Calculated properties

| Compound | Symmetry | Method | Result |
|---|---|---|---|
| La7Al | Fm-3m | r2SCAN meta-GGA | reflectivity for light of wavelength 450 nm 72 %; reflectivity for light of wavelength 550 nm 76 %; reflectivity for light of wavelength 633 nm 73 %; reflectivity for light of wavelength 650 nm 72 % |
| LiCrHfS4 | Imma | r2SCAN meta-GGA | magnetic moment 0.00 μ_B/atom |
| orthorhombic PtRu<sub>5</sub>Sc<sub>6</sub> | Immm | r2SCAN meta-GGA | E<sub>form</sub> -0.74 eV/atom |
| tetragonal IrHg<sub>2</sub>F<sub>6</sub> | P4<sub>2</sub>/mnm | r²SCAN+rVV10 | Curie point 3.1 K; T<sub>MF</sub> 4.1 K; paramagnetic Curie–Weiss temperature 4.1 K; width of the magnon spectrum 4.5 meV; spin-wave exchange stiffness D 13 meV Å²; exchange stiffness 0.03 pJ/m |
| monoclinic HgAu<sub>2</sub>Ba<sub>2</sub>H<sub>6</sub> | C2/m | r²SCAN+SOC | valence-band spin splitting Δ<sub>v</sub> 0.00 meV; valence-band spin-splitting coefficient α 0.00 eV Å; spin-orbit-induced spin splitting in the conduction band 0.00 meV; spin-splitting parameter α of the conduction band 0.00 eV Å |
| C10H20O7 | P-1 | r²SCAN+rVV10 | effective mass of electrons 1.20 m₀ |
| Li4TaO5 | I4/m | r2SCAN meta-GGA | dip position in the reflection spectrum 530 nm; reflectivity at the dip 4 % |
| tetragonal CuPt<sub>2</sub>Hf | P4/mmm | r2SCAN meta-GGA | NN Pt–Pt separation 2.66 Å; shortest Pt–Cu bond length 2.72 Å; shortest Hf–Pt bond length 2.79 Å |
| tetragonal Au<sub>4</sub>RhSc<sub>5</sub> | P4/mmm | r2SCAN meta-GGA | unscreened Drude ħω_p 5.43 eV; lowest of the three principal unscreened plasma energies 4.75 eV; ħω of the lowest plasmon 12.00 eV; plasmonic figure of merit −ε′/ε″ at 633 nm 0.60; absorptance averaged over the solar spectrum in the opaque limit 40 %; fraction of daylight transmitted by a 10-nm-thick film 59 % |
| δ-AlO<sub>2</sub>H | Pmn2<sub>1</sub> | r2SCAN meta-GGA | electron occupation of the 3p subshell per aluminum atom 0.7; centroid of the occupied Al 3p PDOS (E<sub>VBM</sub> = 0) -3.91 eV; electron occupation of the 2p subshell per oxygen atom 5.1; centroid of the occupied O 2p PDOS (E<sub>VBM</sub> = 0) -2.98 eV; electron occupation of the 1s subshell per hydrogen atom 0.4; centroid of the occupied H 1s PDOS (E<sub>VBM</sub> = 0) -6.15 eV |
| triclinic C<sub>6</sub>H<sub>10</sub>Cl<sub>2</sub>N<sub>2</sub> | P-1 | r²SCAN+rVV10 | effective hole mass 11° away from the [111] direction 9.2 m₀; m* of holes at 19° from the normal to (001) 19 m₀; effective hole mass 7° away from the [1−10] direction 29 m₀ |
| rhombohedral RbBS<sub>2</sub> | R-3c | r²SCAN+rVV10 shifted to the HSE06 gap | refractive index perpendicular to the c axis at 589 nm 2.09; refractive index n<sub>c</sub> at 589 nm 1.71 |
| monoclinic Bi<sub>6</sub>IrRh | C2/m | r²SCAN+rVV10 | E<sub>form</sub> -0.11 eV/atom |
| orthorhombic GeSeBr<sub>2</sub> | Pnna | r²SCAN+rVV10 | V/N 31.4 Å³ per atom |
| monoclinic Ga<sub>8</sub>Ag<sub>2</sub>Ir | C2/m | r2SCAN meta-GGA | ε″ (interband, 3 eV) 18; ε″ (interband, 5 eV) 5.8 |
| monoclinic Sn<sub>2</sub>GaCa<sub>8</sub> | C2/m | r2SCAN meta-GGA | shortest Ca–Ga bond length 3.10 Å; shortest Ca–Sn bond length 3.19 Å |
| monoclinic Ge<sub>2</sub>Br<sub>3</sub>Cl | C2/m | r²SCAN+SOC | valence-band spin splitting Δ<sub>v</sub> 0.00 meV; valence-band spin-splitting coefficient α 0.00 eV Å; spin-orbit-induced spin splitting in the conduction band 0.00 meV; spin-splitting parameter α of the conduction band 0.00 eV Å |
| C4H10Cl3N2O2U | P-1 | r²SCAN+rVV10 | elastic constant C<sub>44</sub> 12.1 GPa; elastic constant C<sub>55</sub> 3.5 GPa; elastic constant C<sub>66</sub> 12.2 GPa; elastic constant C<sub>14</sub> 0.7 GPa; elastic constant C<sub>15</sub> 3.2 GPa; elastic constant C<sub>16</sub> 0.4 GPa |
| monoclinic Ag<sub>3</sub>ScAs<sub>2</sub>O<sub>8</sub> | C2/m | r2SCAN meta-GGA | elastic constant C<sub>44</sub> 13.6 GPa; elastic constant C<sub>55</sub> 22.6 GPa; elastic constant C<sub>66</sub> 20.1 GPa; elastic constant C<sub>15</sub> 9.0 GPa; elastic constant C<sub>25</sub> 8.1 GPa; elastic constant C<sub>35</sub> -0.2 GPa |
| tetragonal InPt<sub>8</sub> | I4/mmm | r2SCAN meta-GGA | DOS(E<sub>F</sub>) (with SOC) 1.02 per eV per atom |
| hexagonal Zr<sub>3</sub>N<sub>2</sub>S | P6<sub>3</sub>/mmc | r2SCAN meta-GGA | interband ε<sub>2</sub> averaged over 800–2500 nm 57 |
| tetragonal NiZrAs<sub>2</sub> | P4/nmm | r2SCAN meta-GGA | ε″ (interband, 0.5 eV) 59; ε″ (interband, 0.75 eV) 61; ε″ (interband, 1 eV) 49; ε″ (interband, 1.25 eV) 37; ε″ (interband, 1.5 eV) 31; ε″ (interband, 2 eV) 24 |
| triclinic Ag<sub>2</sub>FeB<sub>2</sub>O<sub>6</sub> | P-1 | r²SCAN+U | elastic constant C<sub>24</sub> -38.0 GPa; elastic constant C<sub>25</sub> -1.4 GPa; elastic constant C<sub>26</sub> 17.9 GPa; elastic constant C<sub>34</sub> -1.1 GPa; elastic constant C<sub>35</sub> 17.8 GPa; elastic constant C<sub>36</sub> 4.1 GPa |
| Hf3PtAl3Si2 | P-62m | r2SCAN meta-GGA | Bader partial charge averaged over Hf sites 1.42 e; Bader partial charge averaged over Pt sites -3.89 e; Bader partial charge averaged over Al sites 1.62 e; Bader partial charge averaged over Si sites -2.62 e |
| hexagonal Ga<sub>6</sub>Pt<sub>4</sub>Sr | P-6m2 | r2SCAN meta-GGA | computed bandgap energy 0.00 eV |
| cubic Pd<sub>6</sub>LuNaO<sub>8</sub> | Pm-3 | r2SCAN meta-GGA | dip position in the reflection spectrum 550 nm; reflectivity at the dip 30 % |
| C5H4CdN10 | P-1 | r²SCAN+rVV10 | electron mass parallel to the a-axis 6.3 m₀ |
| tetragonal ZnPtRhTi | I-4m2 | r2SCAN meta-GGA | electron occupation of the 3d subshell per zinc atom 10; centroid of the occupied Zn 3d PDOS (E<sub>F</sub> = 0) -7.47 eV |
| tetragonal Fe<sub>2</sub>ZrHf | P4/mmm | r2SCAN meta-GGA | optical absorption per unit volume of a small spherical particle in water between 400 and 700 nm 11 μm²/μm³; optical absorption per unit volume of a small spherical particle in water between 700 and 1350 nm 4.4 μm²/μm³ |
| tetragonal Hg<sub>2</sub>CaBaF<sub>8</sub> | I-4m2 | r2SCAN meta-GGA | V/N 15.3 Å³ per atom |
| tetragonal ZrRa<sub>2</sub>Se<sub>4</sub> | I4/mmm | r²SCAN+rVV10 | EFG V<sub>zz</sub> (Ra) -6.93 ×10²¹ V/m²; quadrupole asymmetry parameter for radium 0.00; EFG V<sub>zz</sub> (Zr) -0.62 ×10²¹ V/m²; quadrupole asymmetry parameter for zirconium 0.00; Zr quadrupolar coupling magnitude 2.65 MHz; maximum zirconium nuclear quadrupole resonance (NQR) frequency 0.794 MHz |
| cubic Pd<sub>4</sub>Cu<sub>3</sub>SrO<sub>12</sub> | Im-3 | r2SCAN meta-GGA | elastic constant C<sub>11</sub> 291 GPa; elastic constant C<sub>12</sub> 162 GPa; elastic constant C<sub>44</sub> 56.4 GPa |